{"compound": "potassium hexachlororuthenate(IV)", "space_group": "I4/mmm", "method": "HSE06 hybrid DFT", "calculated band-gap energy [eV]": 1.76}